Simulation summary

We ran HSE06 hybrid DFT on chromium at the silicon position (Cr_Si) in beta-trisilicon tetranitride (charge -2, spin 2, about Cs symmetry, nucleus: N with 2 Si at 1.64 Å and 1 Cr at 2.00 Å, 2.0 Å from the atom with the most spin, mean of 2 alike) and found that its ¹⁴N principal hyperfine coupling constant (smallest in magnitude) is -0.78 MHz, its ¹⁴N A-tensor eigenvalue of intermediate magnitude is -1.23 MHz, its largest-magnitude principal component of the nitrogen-14 hyperfine interaction is -1.79 MHz and its core polarisation term of the ¹⁴N isotropic HFCC is -0.09 MHz.